Q: What does DFT (PBEsol) give for the neutral Ni vacancy in NiPtF6 (space group R-3) (32-atom cell, from the pure elements) (remark: doubtful)?
A: The formation energy is 4.25 eV.

Q: What does r2SCAN meta-GGA give for the neutral Ti vacancy (site 1 of 2) in Ti3C2O (space group C2/m) (36-atom cell, from the pure elements)?
A: The formation energy is 4.63 eV.

Task: estimate the r2SCAN meta-GGA result for the neutral Y vacancy (14-fold site) in Y3Cu2Al (space group P4/mmm) (24-atom cell, from the pure elements).
Answer: formation energy 1.77 eV

Task: estimate the r2SCAN meta-GGA result for the neutral C vacancy in ZrTa2AlC2 (space group P6_3/mmc) (48-atom cell, from the pure elements).
Answer: formation energy 2.50 eV

Task: estimate the PET-OMat-S (machine-learned potential) result for the neutral Pb vacancy in MgPb2S2Se (space group I4/mmm) (30-atom cell, from the pure elements).
Answer: formation energy 2.03 eV

Task: estimate the DFT-LDA result for a neutral Mo vacancy (site 3 of 7) in W3Mo13 (space group Amm2) (32-atom cell, Mo-rich) (remark: doubtful: it includes the strain energy of another functional's geometry).
Answer: formation energy 3.44 eV

Q: What does DFT-LDA give for a neutral P vacancy in Ti4P3 (space group I-43d) (28-atom cell, P-rich) (remark: doubtful: it includes the strain energy of another functional's geometry)?
A: The formation energy is 3.44 eV.

Task: estimate the HSE06 hybrid DFT result for the neutral Fe vacancy in Sr3ZrFe2O9 (space group P-3m1) (45-atom cell, from the pure elements) (remark: doubtful: it includes the strain energy of another functional's geometry).
Answer: formation energy 9.19 eV

Task: estimate the MS0 result for a neutral S vacancy in Ga2SSe2 (space group Cm) (30-atom cell, from the pure elements) (remark: doubtful: it includes the strain energy of another functional's geometry).
Answer: formation energy 3.09 eV

Q: What does vdW-DF2 give for a neutral native K interstitial in KFeMo2O8 (space group P-3m1) (36-atom cell, from the pure elements) (remark: doubtful: it includes the strain energy of another functional's geometry)?
A: The formation energy is -2.90 eV.

Task: estimate the r2SCAN+rVV10 result for a neutral H interstitial in KICl2 (space group R-3m) (28-atom cell, from the pure elements) (remark: doubtful: it includes the strain energy of another functional's geometry).
Answer: formation energy 0.33 eV

Q: What does PET-OMat-S (machine-learned potential) give for neutral Mn on the Fe site (site 2 of 3) in MnFe3B4 (space group Pmm2) (32-atom cell, from the pure elements)?
A: The formation energy is -0.28 eV.

Task: estimate the r2SCAN meta-GGA result for the neutral Cd vacancy (site 1 of 2) in PbCd2Se3 (space group C2/c) (36-atom cell, from the pure elements).
Answer: formation energy 2.08 eV

Q: What does HSE06 hybrid DFT give for a neutral Ba interstitial in CsBaIrH6 (space group F-43m) (72-atom cell, from the pure elements) (remark: doubtful: it includes the strain energy of another functional's geometry)?
A: The formation energy is 2.78 eV.

Task: estimate the PET-OMat-S (machine-learned potential) result for a neutral As interstitial in La2Co4Ge3As (space group P4mm) (30-atom cell, from the pure elements).
Answer: formation energy 2.52 eV

Task: estimate the r2SCAN meta-GGA result for a neutral Au vacancy (site 2 of 4) in AuAgIn (space group P3m1) (48-atom cell, from the pure elements).
Answer: formation energy 0.47 eV